Calculated properties

(1 1 1)-oriented LiF surface in #225, relaxed 1×1 slab, t = 16.1 Å, layer spacing d = 1.15 Å at the cut, as-cleaved Li/F surfaces, F at 2.30 Å inward of the outermost atom on the F surface | r2SCAN (remark: a lower structure may be missing; may depend on the slab's thickness) | outward displacement from the bulk site: -0.12 Å | lateral displacement from the bulk site: 0.00 Å | Bader charge: -0.90 e | shortest F-Li distance: 1.908 Å | atomic magnetic moment: 0.00 μB